Simulation summary

Task: estimate the DFT (r2SCAN) result for Ba2Ga3Si (Fmmm, #69).
Answer: lattice constant a 8.669 Å, unit-cell edge length b 10.27 Å and lattice parameter c 15.01 Å

Task: estimate the DFT (r2SCAN) result for Ti2TaSn (P4/mmm).
Answer: lattice constant a 3.423 Å and lattice parameter c 6.188 Å

Q: What does r²SCAN+rVV10 give for P at the Te position (site 4 of 4) in Ta2NbMoTe8 (Imm2, #44) (12.5% P)?
A: The lattice constant a is 3.646 Å, the unit-cell edge length b is 26.70 Å, the lattice parameter c is 6.288 Å, the average distance from the dopant site to its 3 nearest neighbors is 2.430 Å and the relative variation of the volume per atom is -3.850 %.

Task: estimate the DFT (r2SCAN) result for Ba4PdCuZn2 (P-6m2).
Answer: lattice constant a 4.544 Å and lattice parameter c 17.12 Å

Task: estimate the DFT (r2SCAN) result for Au at the Zn position in PdAgZnIn (F-43m, #216) (1 in 8).
Answer: lattice constant a 6.447 Å, average distance from the dopant site to its 8 nearest neighbors 2.871 Å and relative variation of the volume per atom 0.579 %

Task: estimate the DFT (PBEsol) result for Co at the Ta position in GdTaO4 (P2/c, #13) (1 in 4).
Answer: lattice constant a 5.112 Å, unit-cell edge length b 5.455 Å, lattice parameter c 5.296 Å, average distance from the dopant site to its 6 nearest neighbors 1.890 Å and relative variation of the volume per atom -1.887 %

Q: What does DFT (r2SCAN) give for V5Se2S2 (C2/m, #12)?
A: The lattice constant a is 12.71 Å, the unit-cell edge length b is 3.245 Å, the lattice parameter c is 8.879 Å, the crystallographic density Dx is 5.913 g/cm³, the avg. NN distance rNN is 2.381 Å and the conventional unit cell angle β is 133.0 deg.

Task: estimate the DFT (r2SCAN) result for Mg at the Ti position (next to 6 Pt, 4 Ti and 2 Zn) in Ti3Pt2Zn (Pmma, #51) (1 in 12).
Answer: lattice constant a 13.66 Å, unit-cell edge length b 2.840 Å, lattice parameter c 4.768 Å, average distance from the dopant site to its 12 nearest neighbors 2.815 Å and relative variation of the volume per atom 0.431 %

Task: estimate the DFT (r2SCAN) result for Sc5RhPd4 (P4/mmm, #123).
Answer: lattice constant a 3.293 Å and lattice parameter c 16.22 Å

Q: What does hybrid DFT (HSE06) give for Ga2AlAs3 (C2, #5)?
A: The lattice constant a is 12.71 Å, the unit-cell edge length b is 5.683 Å, the lattice parameter c is 8.038 Å, the crystallographic density Dx is 4.718 g/cm³, the avg. NN distance rNN is 2.459 Å and the conventional unit cell angle β is 108.4 deg.

Task: estimate the DFT (r2SCAN) result for In substituting for Cd (site 2 of 2) in CdZnO2 (P2) (1 in 6).
Answer: lattice constant a 4.847 Å, unit-cell edge length b 4.881 Å, lattice parameter c 7.512 Å, average distance from the dopant site to its 4 nearest neighbors 2.111 Å and relative variation of the volume per atom 0.414 %

Q: What does hybrid DFT (HSE06) give for KZnP (P-6m2, #187)?
A: The lattice constant a is 4.082 Å, the lattice parameter c is 5.156 Å, the crystallographic density Dx is 3.023 g/cm³, the avg. NN distance rNN is 2.736 Å and the shortest interatomic distance d_min is 2.357 Å.

Task: estimate the DFT (r2SCAN) result for Cu at the Ni position in Zr4FeNi (I422, #97) (1 in 4).
Answer: lattice constant a 6.347 Å, lattice parameter c 5.544 Å, average distance from the dopant site to its 10 nearest neighbors 2.756 Å and relative variation of the volume per atom 0.211 %

Task: estimate the DFT (r2SCAN) result for Ti2Sn (Cmcm).
Answer: lattice constant a 3.593 Å, unit-cell edge length b 13.82 Å and lattice parameter c 4.422 Å

Task: estimate the DFT (r2SCAN) result for O at the S position in Ag2Al2STe3 (C2, #5) (1 in 4).
Answer: lattice constant a 12.81 Å, unit-cell edge length b 6.363 Å, lattice parameter c 6.200 Å, average distance from the dopant site to its 4 nearest neighbors 2.656 Å and relative variation of the volume per atom 0.526 %

Task: estimate the DFT (PBEsol) result for Sc at the Nb position (site 1 of 3) in Nb5Ru (C2/m, #12) (1 in 20).
Answer: lattice constant a 4.534 Å, unit-cell edge length b 13.82 Å, lattice parameter c 3.215 Å, average distance from the dopant site to its 8 nearest neighbors 2.828 Å and relative variation of the volume per atom 0.495 %